formula & symmetry & system & experiment & functional & remark & result \\
\hline
rutile RuO$_{2}$ & - & (001) surface, 9.4 Å film & - & GGA-PBEsol & - & DOS within ~0.2 eV of E$_{F}$ 0.460 states/eV per atom \\
Zr$_{2}$Si & I4/mcm & - & - & LDA & - & DOS within ~0.2 eV of E$_{F}$ 0.543 states/eV per atom \\
VSi$_{2}$ & - & (0001) slab, about 8 Å thick, with Ta for the outermost V & - & r²SCAN & doubtful & DOS within ~0.2 eV of E$_{F}$ 0.698 states/eV per atom \\
CaF2-type NiSi$_{2}$ & - & - & - & GGA-PBE & - & DOS within ~0.2 eV of E$_{F}$ 0.293 states/eV per atom; average Fermi velocity 6.760 10⁵ m/s \\
Ru$_{2}$NbTi & Fm$\bar{3}$m & - & - & GGA-PBE & doubtful & DOS within ~0.2 eV of E$_{F}$ 0.870 states/eV per atom \\
PbO-type FeTe & - & - & ordered moment = 2 μB (for Fe, approximate, slightly off-stoichiometric) & r2SCAN+rVV10 & - & DOS within ~0.2 eV of E$_{F}$ 0.572 states/eV per atom; average Fermi velocity 3.995 10⁵ m/s; spin polarization near the Fermi level 25.21 %; largest local spin magnetic moment μ$_{spin}$ 2.585 μ_B \\
PbMg$_{2}$ & - & (110) slab, about 10 Å thick, with Cd for the outermost Pb & - & r²SCAN & - & DOS within ~0.2 eV of E$_{F}$ 0.515 states/eV per atom \\
MoTiCS & P$\bar{6}$m2 & (11$\bar{2}$0) surface, 8.0 Å film & - & GGA-PBE & - & DOS within ~0.2 eV of E$_{F}$ 0.627 states/eV per atom \\